Crystal  Space group  Case  Theory  Shear modulus [GPa]  Young's modulus [GPa]  experiment
TiCu4Be  R3m  -  r2SCAN meta-GGA  88  223  -
rubidium scandium oxide RbScO2  P63/mmc  -  r²SCAN+rVV10  65.4  164  -
molybdenum boride Mo3B  Cmcm  -  r2SCAN meta-GGA  156  398  -
B2 TiOs  Pm-3m  -  DFT (PBE)  134.3  341  -
gadolinium nickel silicide GdNiSi  Pnma  -  r2SCAN meta-GGA  58.5  149  -
thallium hafnium sulfide Tl2HfS3  P21/m  -  r2SCAN meta-GGA  15  39  -
L12 ScAl3  Pm-3m  -  r2SCAN meta-GGA  80  186  shear modulus 68 GPa (L1_2, 298 K), Young's modulus 166 GPa (L1_2, 298 K)
intermetallic ErCoSn  Pnma  -  DFT (PBE)  32.8  89  -
cesium niobium molybdenum sulfide CsNbMo2S3  P21/m  -  r²SCAN+rVV10  18  46  -
YPtGa  P-62m  -  r2SCAN meta-GGA  29  81  -
intermetallic Gd2ZrPt2  R-3  -  r2SCAN meta-GGA  19  53  -
intermetallic ReAl  P4/nmm  spin polarization neglected  r2SCAN meta-GGA  161  394  -